Calculated properties

Crystal	Symmetry	Theory	Result
Cs3Re4O4(PO4)3	P-43m	DFT (r2SCAN)	Cs 5p electron count per atom (filled states) 6.0; Cs 5p-band center vs. VBM (occupied states) -10.02 eV; Re 5d electron count per atom (filled states) 4.8; Re 5d-band center vs. VBM (occupied states) -5.30 eV; P 3p electron count per atom (filled states) 1.0; P 3p-band center vs. VBM (occupied states) -9.19 eV
Co1 Ni2 S6	C2/m, no. 12	r²SCAN+rVV10	Ni 3d electron count per atom (filled states) 8.4; E_F-referenced center of mass of the occupied Ni 3d partial DOS -3.01 eV; Co 3d electron count per atom (filled states) 7.6; E_F-referenced center of mass of the occupied Co 3d partial DOS -1.85 eV; S 3p electron count per atom (filled states) 4.4; E_F-referenced center of mass of the occupied S 3p partial DOS -3.59 eV
Br8 Co2 Cs1 K1	P1̄, no. 2	hybrid DFT (HSE06)	maximum absolute local magnetic moment on Co (atomic-sphere integration) 2.87 μB; maximum absolute local magnetic moment on Br (atomic-sphere integration) 0.17 μB
Li(O2)4	R-3m	r²SCAN+rVV10	slope of ln(magnetic moment) vs. ln(volume) 0.21; modulus of hydrostatic compression 23.0 GPa
Sr2BN2Br	R-3m	GW (G0W0@r²SCAN)	calculated minimum direct energy gap 4.76 eV; quasiparticle weight at the valence band maximum 0.78; quasi-particle pole strength at the conduction band bottom 0.85; calculated energy gap including spin-orbit interaction 4.31 eV; calculated minimum direct band gap with spin-orbit coupling 4.76 eV
Ce6 S17 Si4	P1̄, no. 2	DFT (r2SCAN)	separation of the two highest valence bands in the VBM spin channel 0.00 eV; E_VBM − E_VBM(opposite spin) 0.17 eV
TlCaCl3	Cmcm	r²SCAN+rVV10	mean atomic volume 27.6 Å3/atom
Cl5 Cs2 Cu1 Mg1	Cmc2₁, no. 36	r²SCAN+rVV10	Cs 5p electron count per atom (filled states) 6.0; Cs 5p-band center vs. VBM (occupied states) -8.58 eV; Cu 3d electron count per atom (filled states) 9.9; Cu 3d-band center vs. VBM (occupied states) -0.72 eV; Cl 3p electron count per atom (filled states) 5.7; Cl 3p-band center vs. VBM (occupied states) -3.97 eV